## hydroxylated m-HfO2(-111) with 2.3 terminal OH, 2.3 bridging OH and 2.3 H2O per nm², C atom (in C5HF6O2; bonded to O and 2 C; one of 2 alike) of reacted hexafluoroacetylacetone (enol) (split into C5HF6O2 (on Hf) and H (on O)), coverage 0.76 per nm²
PBEsol ΔSCF on r2SCAN+rVV10 geometries results
remark: not checked against measurements; other products may be lower; less sure, as electrons probably drifted into a level that the hole pulls down
core-level C 1s binding-energy shift (relative to C bonded to O and 2 C in gaseous Hhfac, a mean over 2 such atoms): -1.98 eV

## interfacial Ge dangling bond (Si₂Ge back-bonds) at SiO2 on unstrained Si0.5Ge0.5(001), 1.4 Å into the Si0.5Ge0.5 from interface 1, total charge 0, reaction: Ge• + H2 → Ge-H + H
HISS results
remark: one path at one site in one model; an end point may not be fully relaxed; the same calculation in HSE06 missed its lab check
ΔE_rxn (separated reactants → separated products): 1.38 eV